DFT results

Al2 As1 Sb1 in P3m1 by MACE-MPA-0 (machine-learned potential) → K0 61 GPa
PtNi3SiGe3 in Pm, -3.6% biaxial strain in the (001) plane by DFT-PBE → N(E) within ~0.2 eV of EF 0.378 states/eV per atom
C1 Hf2 N4 Ti3 in R3m, +2.25% [0001]/[11̄00] shear strain by SevenNet-l3i5 (machine-learned potential) → E_strain 2.663 meV/atom, τ_shear 3.586 GPa
Mn6 O16 S1 Sr4 in Fmm2 by DFT-r2SCAN → largest local magnetic moment (spin contribution) 3.530 μ_B
Pb2 S4 Se1 Zn3 in R3m by DFT-r2SCAN (remark: doubtful: it includes the strain energy of another functional's geometry) → E_form -0.69 eV atom⁻¹
In2GaAlS6 in Cm, +3% biaxial strain in the (010) plane, other dimensions held by DFT-PBEsol → average nearest-neighbor distance 2.410 angstrom, distance from indium to the closest atom in its first coordination shell 2.491 angstrom, maximum first-shell In–neighbour separation r_max 2.945 angstrom
Hf1 Mo1 N3 Ru1 in I4mm by PET-OMat-S (machine-learned potential) → E_form -0.48 eV atom⁻¹
In1 N5 Sc3 Y1 in Cm by DFT-r2SCAN → calculated E_gap 1.14 eV
Ga1 In2 P3 in P3m1 by PBEsol+D3 (remark: doubtful: it includes the strain energy of another functional's geometry) → E_form -0.23 eV atom⁻¹
N5 Nb3 Ta1 V1 in R3m, pressurized to 4 GPa by TPSS → calculated E_gap 0.00 eV
rock-salt yttrium bismuthide in Fm3̄m by DFT-r2SCAN → average volume per atom 31.6 A^3/atom
Ag1 In1 in Pm, -0.8% (001) biaxial strain by DFT-r2SCAN → N(E) within ~0.2 eV of EF 0.282 states/eV per atom, E_strain 0.852 meV/atom, average in-plane stress (tensile positive) -0.750 GPa
As1 Ga2 Sb1 in R3m, +4.5% uniaxial strain parallel to [0001] by DFT-r2SCAN → average volume per atom 26.6 A^3/atom
Br3 Cs2 I3 Zr1 in R3m by TPSS → directionally averaged hole effective mass (harmonic mean) 0.815 m_0
Sr2HfMnO6 in P4/mmm by DFT-PBEsol (remark: not the ground state; doubtful) → N(E) within ~0.2 eV of EF 0.213 states/eV per atom, spin polarization near the Fermi level 75.04 %
As1 Ba1 Mn1 P1 in I4/mmm, -1.6% (110) biaxial strain by DFT-PBEsol → magnetic moment per atom 0.00 μB per atom
Ge1 Sn1 Te2 in Pm by DFT-PBEsol (remark: doubtful) → total-energy difference E − E(ordered P2/m) -5.774 meV/atom
C1 N4 Ti5 in Immm, -1.6% uniaxial strain parallel to [001] by DFT (LDA) → calculated E_gap 0.00 eV
C1 Ge2 Si2 Sn1 in I4̄m2, -0.8% (001) biaxial strain by DFT-PBEsol (remark: doubtful) → N(E) within ~0.2 eV of EF 0.315 states/eV per atom, E_strain 0.587 meV/atom
cesium manganese iodide in P6₃/mmc, -3.6% (0001) biaxial strain by DFT-PBE → magnetic moment per atom 0.00 μB per atom
caesium telluride in Fdd2 by PET-OMAD-S+D3(BJ) (machine-learned potential) → energy difference ΔE with respect to the P63/mmc phase 82.68 meV/atom
silicon dioxide in Ima2 by DFT-PBEsol → volumetric mass density 1.838 g/cm³, average nearest-neighbor distance 1.626 angstrom, smallest separation between any silicon atom and another atom 1.620 angstrom [measured: SiO2 (phase not stated): density = 2.6 g/cm³ (not fused silica)]
Ge3 Si1 in P3m1 by GW (G0W0 from PBE) (remark: doubtful: the step to a band edge, which was taken from another method's bands, may not hold here) → calculated E_gap 0.69 eV
Li2 Sc1 Ta1 in Pmm2, +1.5% uniaxial strain parallel to [100] by DFT (LDA) → Fermi-surface average of vF 3.341 10⁵ m/s, E_strain 0.942 meV/atom, σ_uniaxial (tensile > 0) 1.299 GPa